trigonal Fe₅Si [P-3m1, No. 164] by GGA-PBEsol -> net moment 1.57 μB per atom
tetragonal FeMo₂Pt₉ [P4/mmm, No. 123] by BEEF-vdW -> net moment 0.52 μB per atom
brownmillerite Fe₂O₅Sr₂ [Pbcm, No. 57], -0.8% strain applied along the [010] axis by r2SCAN+rVV10 -> net moment 1.05 μB per atom
tetragonal NiO₆Sm₂Sn [P4/mmm, No. 123] by GGA-PBEsol -> net moment 1.06 μB per atom
tetragonal bilayer lanthanum nickelate by r2SCAN-L -> net moment 0.24 μB per atom
orthorhombic CoMo₅Ta₂ [Pmmm, No. 47], lattice fixed to that of W₂Mo₅Co by HISS -> net moment 0.22 μB per atom
monoclinic C₈H₂₈F₁₀N₄O₂Ti₂ [P2₁/c, No. 14] by LC-ωPBE (remark: not the ground state) -> net moment 0.00 μB per atom
MnIrPt6 [I4/mmm] by v2-sregTM -> net moment 0.00 μB per atom
ScInGaNiO6 [R3] by r2SCAN+rVV10 -> net moment 0.10 μB per atom
tetragonal FeGeRh₂ [I4/mmm, No. 139], ↑↑↓ spin order by PBEsol+SOC -> net moment 0.31 μB per atom [expt.: FeGeRh2 (L21 type, tetragonally distorted, I4/mmm): saturation moment per atom 0.547 μB (77 K, in 3 kOe field, may be unsaturated)]
monoclinic CoFe₄Pt₃ [C2/m, No. 12] by r²SCAN -> net moment 1.92 μB per atom
orthorhombic KTe₆U₂ [Immm, No. 71] by WC -> net moment 0.42 μB per atom
Co4Pt5Ni [P4/mmm], at 1.5 GPa by LDA -> net moment 0.97 μB per atom
orthorhombic chromium diarsenide (CrAs₂) [Pnn2, No. 34], P = 2.5 GPa by HSE06 -> net moment 0.00 μB per atom
Ti2Ir2Co2MgGa [P-4m2] by r2SCAN+SOC -> net moment 0.14 μB per atom
hexagonal neptunium tribromide (NpBr₃) [P6₃/m, No. 176], biaxial ε_∥ = +1.6%, (0001) plane by HSE06 -> net moment 1.00 μB per atom